First-principles data

[GGA-PBEsol] NbSiC2 (11-20) surface [No. 186], 8.0 Å thin film: DOS near EF (about ±0.2 eV) = 0.403 states/eV per atom
[GGA-PBEsol] Mn-Fe compound MnFe [No. 123], (1 1 0) surface, 6.9 Å thin film (remark: doubtful): DOS near EF (about ±0.2 eV) = 1.729 states/eV per atom
[r2SCAN meta-GGA] tantalum nitride, (11-20) film, roughly 10 Å in thickness, outermost Ta sites occupied by V: DOS near EF (about ±0.2 eV) = 0.165 states/eV per atom, spin polarization ratio near the Fermi energy = -3.87 %, maximum site-projected spin moment = 1.248 Bohr magnetons
[GGA-PBEsol] Cu2Zn [Cmcm]: DOS near EF (about ±0.2 eV) = 0.259 states/eV per atom
[GGA-PBE] hafnium titanium nitride (HfTi2N3) [No. 164], (10-10) surface, 5.4 Å thin film: DOS near EF (about ±0.2 eV) = 0.537 states/eV per atom
[DFT-LDA] zirconium nitride (10-10) surface [No. 194], 5.5 Å thin film: DOS near EF (about ±0.2 eV) = 0.469 states/eV per atom
[GGA-PBEsol] Pt-In-Ga compound PtInGa [No. 216]: DOS near EF (about ±0.2 eV) = 0.414 states/eV per atom, ⟨vF⟩ = 10.09 10⁵ m/s
[GGA-PBE] hafnium tantalum carbide (HfTa2C3) [No. 164]: DOS near EF (about ±0.2 eV) = 0.265 states/eV per atom
[GGA-PBE] Au-Ag compound AuAg [No. 166], (10-10) surface, 5.9 Å thin film: DOS near EF (about ±0.2 eV) = 0.403 states/eV per atom
[RPBE] niobium diantimonide [No. 12] (remark: doubtful): DOS near EF (about ±0.2 eV) = 0.155 states/eV per atom
[optB86b-vdW] BaPbSO6 (1 1 0) surface [No. 216], 8.8 Å thin film (remark: doubtful: the cell's symmetry or starting geometry may have kept it from a lower structure): DOS near EF (about ±0.2 eV) = 1.288 states/eV per atom
[optB88-vdW] GaBSb2 [No. 156]: DOS near EF (about ±0.2 eV) = 0.090 states/eV per atom
[GGA-PBE] silver, (001) film, ≈8-Å-thick layer: DOS near EF (about ±0.2 eV) = 0.284 states/eV per atom
[AM05] khatyrkite (Al2Cu): DOS near EF (about ±0.2 eV) = 0.330 states/eV per atom
[GGA-PBE] Ru-Pt compound RuPt4 [No. 71]: DOS near EF (about ±0.2 eV) = 1.289 states/eV per atom
[GGA-PBE] Ba-Sr-Mg compound BaSrMg2 [No. 8], (0 1 0) surface, 4.1 Å thin film: DOS near EF (about ±0.2 eV) = 1.184 states/eV per atom
[GGA-PBE] PbSiGe2 [No. 31]: DOS near EF (about ±0.2 eV) = 0.119 states/eV per atom
[GGA-PBE] MgAl4 [R-3m]: DOS near EF (about ±0.2 eV) = 0.426 states/eV per atom
[PBE+D3(BJ)] fcc copper: DOS near EF (about ±0.2 eV) = 0.295 states/eV per atom, ⟨vF⟩ = 11.04 10⁵ m/s
[GGA-PBEsol] rock salt hafnium carbide (0 0 1) surface [No. 225], 11.4 Å thin film: DOS near EF (about ±0.2 eV) = 0.147 states/eV per atom
[WC+SOC] Nb2AsP [Imm2], (010) surface, 6.8 Å film: DOS near EF (about ±0.2 eV) = 0.576 states/eV per atom
[r2SCAN meta-GGA] HfSnSe2Te2 [No. 6], sheet, layer count 2 (remark: doubtful): DOS near EF (about ±0.2 eV) = 0.227 states/eV per atom
[r2SCAN meta-GGA] CoNiGeSi (0 1 0) surface [No. 26], 5.8 Å thin film: DOS near EF (about ±0.2 eV) = 0.363 states/eV per atom
[optB88-vdW] rhodium silicide (Rh3Si2) [No. 164], (0001) surface, 5.0 Å thin film: DOS near EF (about ±0.2 eV) = 0.579 states/eV per atom